crystal & system & functional & remark & result \\
\hline
HBr/m-HfO$_2$($\bar{1}$11) adsorption system, fluorinated surface with 18.3 fluorine atoms/nm² & associative (non-dissociative) adsorption at 0.76 nm⁻² & RPA+rSE@PBEsol//r2SCAN+rVV10 & not checked against measurements; the surface is metastable, as it has a lower form & adsorption energy (negative if bound) -0.36 eV \\
the reaction MoO2Br2* + B* → MoO2Br* + BBr* on Mo(110) precovered with 23.2 B per nm² & 1.12 nm² cell & harmonic transition-state theory on optB88-vdW//rev-vdW-DF2 & the same calculation in rev-vdW-DF2 missed its lab check on clean surfaces' barriers; only an estimate, as no saddle converged; may be too fast, as any rise to the separated fragments isn't counted & log10 of the forward rate constant in s⁻¹ at 200 °C, per site at unit coverages 11.5; log10 of the forward rate constant in s⁻¹ at 300 °C, per site at unit coverages 11.5; log10 of the forward rate constant in s⁻¹ at 400 °C, per site at unit coverages 11.5 \\
gas-phase dissociative ionization e⁻ + NbCl4(NHMe) → NbCl3(NHMe) + Cl⁺ + 2 e⁻ & - & r2SCAN-D4//ωB97X-D3(BJ) & not checked against measurements & thermochemical threshold E$_{th}$(0 K) 16.26 eV \\
am-InGaZnO$_4$ & O atom (bonded to 1 In and 3 Zn at 2.01 to 2.30 Å), defect-free quenched configuration #7 & r2SCAN with semicore states & such values missed their lab check; a learned potential made the glass & nuclear quadrupole coupling constant C_Q of ¹⁷O 2.94 MHz \\
bare W(110) surface & reaction HfCp(NMe2)3 → C11H22HfN3* + H* (by C-H scission; HfCp(NMe2)3 = (cyclopentadienyl)tris(dimethylamido)hafnium) at a full inhibitor layer of methanethiol (bound by MeSH → CH3S* + ½ H2; 8.1 per nm²), less one molecule per cell,, in-plane cell area 1.48 nm², pressure of the gas 10 Pa & transition-state theory on optB88-vdW//r2SCAN+rVV10 & not checked against measurements; a product has no bond to the surface, and might desorb; an unconfirmed saddle; assumes that the H is carried off; the reference layer relaxed to a lower form; with estimated vibrations & log10 of the net rate per site in s⁻¹ at 150 °C, ignoring competing reactions -25.6; log10 of the net rate per site in s⁻¹ at 250 °C, ignoring competing reactions -22.0; log10 of the net rate per site in s⁻¹ at 350 °C, ignoring competing reactions -19.6 \\
In-doped layered hexagonal GaN (41.7% of cation sites, layers held flat) & σ = 0, single SQS configuration, Ga$_{28}$In$_{20}$N$_{48}$ & r2SCAN+rVV10 & - & average AIM (Bader) charge of Ga 1.67 e; average AIM (Bader) charge of In 1.63 e; average AIM (Bader) charge of N -1.65 e \\
gas-phase reaction Al(MeCp)(CH3)2 → Al(MeCp)(CH3) + CH3 & - & r2SCAN+rVV10//PBE0-D3(BJ) & not checked against measurements & reaction enthalpy at 298 K 297.1 kJ mol⁻¹ \\
bare Ru(0001) surface & reaction RuO4 → RuO4* (between the inhibitors) at a full inhibitor layer of butylphosphonic acid (bound by BuPO3H2 → PC4H10O3* + ½ H2; 5.7 per nm²), less one molecule per cell,, in-plane cell area 1.57 nm², pressure of the gas 10 Pa & transition-state theory on rev-vdW-DF2//r2SCAN+rVV10 & not checked against measurements; from a constrained structure, not a true saddle; its electronic state is in doubt; other bonds change too; the adsorbed precursor is ionized, so this holds only at about one per cell; the reference layer relaxed to a lower form; the top may be a constrained point on the way into the layer; with estimated vibrations & log10 of the net rate per site in s⁻¹ at 150 °C, ignoring competing reactions 4.3; log10 of the net rate per site in s⁻¹ at 250 °C, ignoring competing reactions 4.3; log10 of the net rate per site in s⁻¹ at 350 °C, ignoring competing reactions 4.2 \\